With r2SCAN meta-GGA, we obtain for the (11-20) surface of Y3Se2 (R-3m) (5.8 Å film) a work function of 2.8 eV. With r2SCAN meta-GGA, we obtain for a (101̄0) slab of Hf₂ZnC (No. 194) (d_slab = 11.2 Å) a work function of 3.9 eV. Calculations on a (001) slab of TiCo (No. 63) (d_slab = 6.0 Å) with r2SCAN+rVV10 yield a work function of 4.4 eV. Calculations on a (010) slab of Ba₄TeI₄ (No. 12) (d_slab = 9.7 Å) with DFT (PBEsol) yield a work function of 2.3 eV. Calculations on the (110) surface of WPd4Au (Pmmm) (6.8 Å film) with r2SCAN+D3(BJ)-ATM+SOC yield a work function of 5.1 eV. Calculations on a (101) slab of SrCu₄Sn₂ (No. 140) (d_slab = 5.6 Å) with rev-vdW-DF2 yield a work function of 3.9 eV. With DFT (PBEsol), we obtain for a (110) slab of Hf₄MoPd (No. 123) (d_slab = 4.7 Å) a work function of 4.2 eV. Calculations on a (100) slab of Mg₃WRh₄ (No. 139) (d_slab = 4.3 Å) with DFT (PBEsol) yield a work function of 4.0 eV. With r2SCAN+rVV10, we obtain for a (001) slab of Y₄CoPd (No. 15) (d_slab = 5.1 Å) a work function of 2.9 eV. Calculations on a slab cut parallel to the (010) plane of Sc₃RhGaAl₂Sn₂ (t_film ≈ 12 Å, surface ∥ parent {10-10}_hex) with r2SCAN meta-GGA yield a work function of 3.8 eV. Calculations on a slab cut parallel to the (101̄0) plane of Hf₂AlB₆ (t_film ≈ 9 Å, surface ∥ parent {11-20}_hex) with r2SCAN meta-GGA yield a work function of 4.3 eV. With MS1, we obtain for a (100) slab of LaAu₂GaSn (No. 129) (d_slab = 6.8 Å) a work function of 3.9 eV.